DFT results

GaNb₃₆Si₂₃(011) (Pmm2) / r²SCAN / γ_surf 2.19 J/m²
BCo₂Fe(110) (Pnma) / r²SCAN / γ_surf 2.51 J/m²